Tl2HfCl6 in Fm-3m / r²SCAN+rVV10 / density ρ: 5.49 g/cm^3 / ΔE vs. competing phases: -91 meV per atom / E_coh: 3.98 eV/atom [lab value: density = 5.25 g/cm³]
Sr4Cr2W2O11 in I4/mmm / r2SCAN meta-GGA / formation energy from the elements: -2.67 eV/atom
Sr3Fe2O4Cl2 in I4/mmm / r²SCAN+rVV10 / formation energy from the elements: -2.48 eV/atom
K5Mn6Sb4As2 in I4/mmm / GGA-PBE / volume: 26.8 Å³ per atom
HgSnF8 in Cmmm / r²SCAN+rVV10 / magnetization M: 0.00 μ_B/atom
LuAgAl in P-62m / r2SCAN meta-GGA / formation energy from the elements: -0.36 eV/atom
NaLi2Zn3P3 in R3m / r²SCAN+rVV10 / magnetization M: 0.00 μ_B/atom
layered LiRhO2 in R-3m / HSE06 hybrid DFT / calculated band gap: 3.36 eV
CsMn2PO in Cmcm / r²SCAN+rVV10 / formation energy from the elements: -1.16 eV/atom
CaMnCuGe2 in I-4m2 / GGA-PBE / formation energy from the elements: -0.33 eV/atom
Tl2MgF4 in I4/mmm / G0W0 from r²SCAN (with r²SCAN's spin-orbit coupling added) / calculated direct QP gap (G₀W₀+SOC): 5.91 eV / calculated energy difference between the lowest direct and fundamental quasiparticle gaps (G₀W₀ including spin–orbit coupling): 0.00 eV
Na4FeO2F3 in P3m1 / r²SCAN+U / formation energy from the elements: -2.47 eV/atom
NaGeIrO5 in C2/c / r²SCAN+rVV10 / formation energy from the elements: -1.44 eV/atom
RhPt4Ga3 in Pbam / GGA-PBE / volume: 15.0 Å³ per atom
Nb2CoRhB2 in Pmc21 / r2SCAN meta-GGA / maximum atomic magnetic moment μ_max: 0.95 Bohr magnetons / saturation magnetisation μ_0M_s: 0.00 T / magnitude of the spin polarisation of the Fermi-level density of states: 0.0 % / energy of the lowest non-ferromagnetic order relative to the ferromagnetic state: -17 meV per magnetic atom
NaMnO2 in I41/amd / r²SCANh / calculated band gap: 0.65 eV
PbBiU4N4 in P4/mmm / HSE06 hybrid DFT / calculated band gap: 0.00 eV
LiSmS2 in P63mc / vdW-DF-cx (remark: 4f moments left out) / magnetization M: 0.00 μ_B/atom
ε-TiO / r2SCAN meta-GGA / rigidity modulus: 145 GPa / modulus of elasticity in tension: 360 GPa
PbBi2Se4 in R-3m / HSE06 with spin-orbit coupling / difference between the minimum direct gap and the fundamental gap (HSE06+SOC): 0.00 eV
Y4NiPt3 in Pm / r2SCAN meta-GGA / density ρ: 9.58 g/cm^3 / ΔE vs. competing phases: 3 meV per atom / E_coh: 5.88 eV/atom / DOS at the Fermi level: 0.61 per eV per atom
SrPa2O6 in P3112 / r2SCAN meta-GGA / volume: 13.6 Å³ per atom
LiMn5O6 in C2/m / r²SCAN+U / magnetization M: 0.00 μ_B/atom
LiCuCl2 in P63/mmc / r2SCAN meta-GGA / magnetization M: 0.00 μ_B/atom
Cr2V7O10 in P-1 / r²SCAN+U / maximum atomic magnetic moment μ_max: 2.37 Bohr magnetons / energy of the lowest non-ferromagnetic order relative to the ferromagnetic state: -242.7 meV per magnetic atom
Sr5P2Cl4 in P2/m / r2SCAN meta-GGA / formation energy from the elements: -2.15 eV/atom
TiGa in I41/amd / r2SCAN meta-GGA / volume: 16.3 Å³ per atom
orthorhombic perovskite KHgF3 / r2SCAN meta-GGA / bulk modulus: 53 GPa
Cu4I3Br in P-43m / HSE06+D3 / calculated band gap: 2.50 eV
cubic CsCdBr3 / r2SCAN meta-GGA / density ρ: 4.73 g/cm^3 / ΔE vs. competing phases: 21 meV per atom / E_coh: 2.63 eV/atom [lab value: CsCdBr3 (hexagonal, P63/mmc): density = 4.77 g/cm³]
PdPtI4 in C2221 / HSE06+D3 / calculated band gap: 1.04 eV
Sr2LaSbO6 in R-3 / r²SCANh / calculated Eg^dir: 5.83 eV / calculated band gap including spin-orbit coupling: 5.54 eV / density ρ: 5.84 g/cm^3 / ΔE vs. competing phases: 12 meV per atom [lab value: Sr2LaSbO6 (cubic, Fm-3m): density = 5.91 g/cm³]